We ran r2SCAN+rVV10 on Cu2HgSiTe3Se (Cm, no. 8) (at 300 K) and found that its median phonon mean free path for heat conduction is 57 nm, its median vg of heat-carrying phonons is 1.7 km/s and its thermal-conductivity-weighted median phonon lifetime is 29 ps.
We ran r2SCAN + spin-orbit coupling on n-type conduction in beta1-K2ThF6 (remark: The electrons are so heavy that they may hop rather than move in bands, which the calculation assumes) and found that its largest ratio of power factor to scattering time at 300 K is 4.8 ×10¹⁰ W/(m K² s), its largest ratio of power factor to scattering time at 600 K is 4.0 ×10¹⁰ W/(m K² s) and its largest ratio of power factor to scattering time at 900 K is 3.9 ×10¹⁰ W/(m K² s).
When Cu3CrSe4 (P-43m, no. 215) is calculated with r²SCAN, the ΔEf is -0.38 eV atom⁻¹.
When LaMgZn2In (I-4m2, no. 119) is calculated with r²SCAN, the high-energy cut-off of the phonon spectrum is 31 meV.